compound & space group & system & functional & remark & substitution energy E_sub [eV] \\
\hline
Cd₃Mg₃S₄Te₂ & P3m1 & Bi incorporated on the Te sublattice (next to 1 Cd and 3 Mg), 1 out of 8 & PET-OMat-S (machine-learned potential) & - & 2.30 \\
Al₅RuTi & P4/mmm & Hf incorporated on the Ti sublattice, 1 out of 4 & MACE-MPA-0 (machine-learned potential) & - & -0.02 \\
Ga₂Zn₂YSr & C2/m & Ta incorporated on the Sr sublattice, 1 out of 4 & r2SCAN+SOC & - & 3.35 \\
PtCs₂H₄ & P4₂/mnm & Ag incorporated on the Pt sublattice, 1 out of 4 & HSE & doubtful: it includes the strain energy of another functional's geometry & 3.53 \\
AgSe3I & Pmna & Br substituting for Se (3-fold site), 1 in 24 & HSE & - & 0.76 \\
In₂Na₂SiS₆ & Cc & I incorporated on the S sublattice (site 1 of 6), 1 out of 24 & MS1 & doubtful: it includes the strain energy of another functional's geometry & 1.55 \\
wolframite-type TaGaO₄ & - & Sr incorporated on the Ta sublattice, 1 out of 4 & HSE & doubtful: it includes the strain energy of another functional's geometry & 7.90 \\
Zn₆Au₆Ca & C2/m & Ag incorporated on the Zn sublattice (site 2 of 2), 1 out of 12 & GGA-PBEsol & - & 0.45 \\
TaHf₂SSe₅ & - & Bi incorporated on the Ta sublattice in a sheet, 1 out of 5 & HSE & doubtful & 1.41 \\
Al₂ZnAu₄La & R3̄m & Sn incorporated on the Zn sublattice, 1 out of 4 & MACE-MPA-0 (machine-learned potential) & - & 0.79 \\
CrBaO₄ & Pnma & vanadium incorporated on the Cr sublattice, 1 out of 8 & r2SCAN+rVV10 & doubtful: it includes the strain energy of another functional's geometry & 0.23 \\
InCu₂Mg & P6₃/mmc & Au incorporated on the Cu sublattice, 1 out of 12 & MACE-MPA-0 (machine-learned potential) & - & -0.63 \\
SnCoLa₃ & Pm3̄m & Cu incorporated on the Co sublattice, 1 out of 8 & BLYP & doubtful: it includes the strain energy of another functional's geometry & 0.29 \\
TiCrAs & P-62m & P substituting for As (next to 6 Cr and 3 Ti), 1 in 9 & r²SCAN & - & -1.48 \\
BaCuSi & P213 & Y substituting for Ba, 1 in 8 & GGA-PBEsol & - & -0.11 \\
Mo₂TiSe₆ & P3m1 & Sb incorporated on the Se sublattice (site 6 of 6), 1 out of 24 & optB88-vdW & doubtful: it includes the strain energy of another functional's geometry & 1.93 \\
Al₂Ga₄P₃As₃ & Pm & Sn incorporated on the Al sublattice (next to 2 As and 2 P), 1 out of 4 & GGA-PBEsol & - & 1.76 \\
Nb₃Se₄ & P6₃/m & Co incorporated on the Nb sublattice, 1 out of 12 & HSE & - & 1.24 \\
AgNCO & P2₁/m & Sn incorporated on the N sublattice, 1 out of 8 & rVV10 & - & 2.30 \\
PbIn₂ThTe₄ & P2/m & I incorporated on the Te sublattice (next to 3 In, 2 Pb and 1 Th), 1 out of 16 & MACE-MPA-0 (machine-learned potential) & - & -0.18 \\
FeMn₂Si & I4/mmm & Bi incorporated on the Si sublattice, 1 out of 8 & DFT-LDA & doubtful: it includes the strain energy of another functional's geometry & 4.32 \\
PdScMg₂ & Cmcm & Ti incorporated on the Sc sublattice, 1 out of 6 & r²SCAN & - & 1.21 \\
Zn₂Sr & P6/mmm & In incorporated on the Zn sublattice, 1 out of 24 & r²SCAN & - & -0.43 \\
SnAg₂Se₃ & Fdd2 & Mn incorporated on the Ag sublattice (site 1 of 3), 1 out of 8 & MS-PBEl & doubtful: it includes the strain energy of another functional's geometry & -0.46 \\